crystal	method	remark	result
Rh(C2H4)(PF3)2* dissociation into Rh(PF3)2* and C2H4* on Rh(111)	harmonic transition-state theory on rev-vdW-DF2	this method missed its lab check on barriers	log10 of the forward rate constant in s⁻¹ (200 °C) 8.1; log10 of the forward rate constant in s⁻¹ (300 °C) 9.0; log10 of the forward rate constant in s⁻¹ (400 °C) 9.7; log10 of the backward rate constant in s⁻¹ (300 °C, per site at unit coverages) 8.0
reaction CH2* + O* → CH* + OH* on the Ru(0001) surface	harmonic transition-state theory on optB88-vdW//rev-vdW-DF2	the same calculation in rev-vdW-DF2 missed its lab check on barriers	log10 of the forward rate constant in s⁻¹ (200 °C, per site at unit coverages) 0.0; log10 of the forward rate constant in s⁻¹ (300 °C, per site at unit coverages) 2.3; log10 of the forward rate constant in s⁻¹ (400 °C, per site at unit coverages) 4.0; log10 of the backward rate constant in s⁻¹ (300 °C, per site at unit coverages) 3.3